DFT results

With RPBE//rev-vdW-DF2, we obtain for the Al(CH3)-covered Al/Cu-terminated η2-CuAl(001) surface (axes b < c < a) (supercell area of 1.23 nm²) (remark: not checked against measurements) a mean formation energy per adsorbate (0.8 per nm², against Al(s), CH4(g) and H2(g)) of 0.50 eV, a mean formation energy per adsorbate (5.7 per nm², against Al(s), CH4(g) and H2(g)) of 0.32 eV, a mean formation energy per adsorbate (8.1 per nm², against Al(s), CH4(g) and H2(g)) of 0.44 eV, a mean formation energy per adsorbate (8.9 per nm², against Al(s), CH4(g) and H2(g)) of 0.66 eV, a mean formation energy per adsorbate (9.7 per nm², against Al(s), CH4(g) and H2(g)) of 0.85 eV and a mean formation energy per adsorbate (10.6 per nm², against Al(s), CH4(g) and H2(g)) of 1.02 eV.
Calculations on Ir(100) bearing an EtCp adlayer (supercell area of 1.19 nm²) with RPBE//rev-vdW-DF2 (remark: not checked against measurements) yield a mean formation energy per adsorbate (0.8 per nm², against CH4(g) and H2(g)) of 6.41 eV, a mean formation energy per adsorbate (1.7 per nm², against CH4(g) and H2(g)) of 6.62 eV, a mean formation energy per adsorbate (2.5 per nm², against CH4(g) and H2(g)) of 6.90 eV and a mean formation energy per adsorbate (3.4 per nm², against CH4(g) and H2(g)) of 7.41 eV.
With RPBE//rev-vdW-DF2, we obtain for an adlayer of atomic O on Al/Ru-terminated RuAl(110) (1.01 nm² cell) (remark: not checked against measurements; the surface itself rearranges; lies above a mixture of thinner and denser layers in rev-vdW-DF2; may be far too high, as forms that rebuild the surface were set aside) a mean formation energy per adsorbate (13.8 per nm², against O2(g)) of -2.40 eV.
Calculations on an adlayer of TiCp on Si/Ti-terminated C54-TiSi2(131) (axes a < b < c) (supercell area of 1.84 nm²) with optB88-vdW//rev-vdW-DF2 (remark: not checked against measurements) yield a mean formation energy per adsorbate (0.5 per nm², against Ti(s), CH4(g) and H2(g)) of 3.39 eV, a mean formation energy per adsorbate (1.1 per nm², against Ti(s), CH4(g) and H2(g)) of 3.36 eV, a mean formation energy per adsorbate (1.6 per nm², against Ti(s), CH4(g) and H2(g)) of 3.34 eV, a mean formation energy per adsorbate (2.2 per nm², against Ti(s), CH4(g) and H2(g)) of 3.33 eV, a mean formation energy per adsorbate (2.7 per nm², against Ti(s), CH4(g) and H2(g)) of 3.32 eV and a mean formation energy per adsorbate (3.3 per nm², against Ti(s), CH4(g) and H2(g)) of 3.50 eV.
With r2SCAN+rVV10//rev-vdW-DF2, we obtain for CN adlayer on the Al-terminated Ni2Al3 (10-11) facet (supercell area of 1.21 nm²) (remark: not checked against measurements; the surface itself rearranges; may be far too high, as forms that rebuild the surface were set aside) a mean formation energy per adsorbate (10.8 per nm², against CH4(g), NH3(g) and H2(g)) of 2.86 eV.
With rev-vdW-DF2, we obtain for an adlayer of atomic Al on Al/Cu-terminated θ-CuAl2(101) (supercell area of 1.41 nm²) (remark: not checked against measurements; at best metastable in rev-vdW-DF2) a mean formation energy per adsorbate (17.1 per nm², against Al(s)) of 0.02 eV.
Calculations on acetylacetonate adsorbates on rhodium (100) (1.16 nm² cell, acac: acetylacetonate) with optB88-vdW//rev-vdW-DF2 (remark: not checked against measurements) yield a mean formation energy per adsorbate (0.9 per nm², against CH4(g), H2O(g) and H2(g)) of 3.61 eV, a mean formation energy per adsorbate (1.7 per nm², against CH4(g), H2O(g) and H2(g)) of 3.43 eV, a mean formation energy per adsorbate (2.6 per nm², against CH4(g), H2O(g) and H2(g)) of 3.71 eV, a mean formation energy per adsorbate (3.4 per nm², against CH4(g), H2O(g) and H2(g)) of 4.20 eV and a mean formation energy per adsorbate (4.3 per nm², against CH4(g), H2O(g) and H2(g)) of 4.52 eV.
Calculations on OH adlayer on the Al-terminated NiAl (100) facet (supercell area of 1.0 nm²) with rev-vdW-DF2 (remark: not checked against measurements; the surface itself rearranges) yield a mean formation energy per adsorbate (13.1 per nm², against H2O(g) and H2(g)) of -1.71 eV and a mean formation energy per adsorbate (17.1 per nm², against H2O(g) and H2(g)) of -1.37 eV.
Calculations on an adlayer of atomic H on Al-terminated D023-ZrAl3(110) (1.47 nm² cell) with RPBE//rev-vdW-DF2 (remark: not checked against measurements) yield a mean formation energy per adsorbate (0.7 per nm², against H2(g)) of -0.18 eV, a mean formation energy per adsorbate (4.1 per nm², against H2(g)) of -0.14 eV, a mean formation energy per adsorbate (6.1 per nm², against H2(g)) of -0.12 eV, a mean formation energy per adsorbate (8.2 per nm², against H2(g)) of -0.09 eV, a mean formation energy per adsorbate (12.2 per nm², against H2(g)) of 0.00 eV and a mean formation energy per adsorbate (20.4 per nm², against H2(g)) of 0.06 eV.
With RPBE//rev-vdW-DF2, we obtain for a Cp adlayer on Si-terminated Mo5Si3(110) (supercell area of 1.68 nm²) (remark: not checked against measurements) a mean formation energy per adsorbate (4.2 per nm², against CH4(g) and H2(g)) of 7.19 eV, a mean formation energy per adsorbate (4.8 per nm², against CH4(g) and H2(g)) of 7.47 eV and a mean formation energy per adsorbate (6.0 per nm², against CH4(g) and H2(g)) of 7.97 eV.
Calculations on NH2 on Ti5Si3(0001) with mixed Si/Ti termination (supercell area of 1.44 nm²) with rev-vdW-DF2 (remark: not checked against measurements; the surface itself rearranges; at best metastable in rev-vdW-DF2; the program warned about an electronic state) yield a mean formation energy per adsorbate (13.9 per nm², against NH3(g) and H2(g)) of -0.31 eV.
Calculations on acetylacetonate adsorbates on platinum (111) (1.29 nm² cell, acac: acetylacetonate) with optB88-vdW//rev-vdW-DF2 (remark: not checked against measurements; at best metastable in rev-vdW-DF2) yield a mean formation energy per adsorbate (6.2 per nm², against CH4(g), H2O(g) and H2(g)) of 5.67 eV.